DFT results

Within TASK, vanadium-site lead in monoclinic VNbO4 (vanadium niobium oxide) (C2/c) (sublattice concentration 1/4) is found to have a total spin magnetic moment of the cell of 5 Bohr magnetons and a highest spin magnetic moment among all atomic sites of 1.941 Bohr magnetons.
tetragonal LaPdSi (lanthanum palladium silicide) (I41md) was studied in HSE06, where its mean density of states in a window of roughly ±0.4 eV centred on EF equals 0.488 states/eV per atom.